r²SCAN run on BaNiO₂ in Cmcm finished: r2SCAN gap without the coupling = 0.80 eV
r²SCAN run on Tl₂SrBe₂F₈ in C2 finished: r2SCAN gap without the coupling = 5.19 eV
r²SCAN run on Ca₂SbBr in C2/c finished: r2SCAN gap without the coupling = 1.32 eV
r²SCAN run on Ba2Sc2O5 in Pnma finished: r2SCAN gap without the coupling = 3.17 eV
r²SCAN run on C₂₄H₃₄O₂S₂ in P-1 finished: r2SCAN gap without the coupling = 3.06 eV
r²SCAN run on (H₃O)₂GeF₆·2H₂O in P2₁/c finished: r2SCAN gap without the coupling = 6.54 eV
r²SCAN run on ordered Rb₂Se₀.₈S₀.₂ in I4/m finished: r2SCAN gap without the coupling = 2.28 eV
r²SCAN run on Na₂PtS₃ in C2/m finished: r2SCAN gap without the coupling = 1.30 eV
r²SCAN run on LaYH₂Cl₄ in P-6m2 finished: r2SCAN gap without the coupling = 4.36 eV
r²SCAN run on ordered CsSr₀.₅Ca₀.₅Br₃ in Fm-3m finished: r2SCAN gap without the coupling = 5.12 eV
r²SCAN run on Tl₂PtS₂ in Pbam finished: r2SCAN gap without the coupling = 0.12 eV
r²SCAN run on C₁₁H₁₅BF₂ in P-1 finished: r2SCAN gap without the coupling = 3.48 eV
r²SCAN run on K₂Li₄UO₆ in P-3m1 finished: r2SCAN gap without the coupling = 2.40 eV
r²SCAN run on Sc₂Te₃ (scandium(III) telluride) in P-1 finished: r2SCAN gap without the coupling = 0.40 eV
r²SCAN run on Al₂Se₅ in C2/m finished: r2SCAN gap without the coupling = 1.55 eV
r²SCAN run on YClF₂ in Cmcm finished: r2SCAN gap without the coupling = 5.58 eV